When CdTi3N2 (space group P63/mmc) is calculated with DFT (r2SCAN), the density is 6.19 g/cm³, the energy above competing phases is 20 meV/atom, the cohesive energy is 5.50 eV/atom and the states at Fermi level is 0.29 per eV per atom.
We ran DFT (r2SCAN) on Sc₂IrGa (space group Fm3̄m) and found that its phonon-limited resistivity at 300 K is 28.5 μΩ cm.